{"compound": "zinc-blende GaAs", "space_group": "F-43m", "system": "+2% uniaxial strain along [110]", "method": "RPBE", "lowest zone-center optical phonon frequency (negative if imaginary) [cm-1]": 241.2}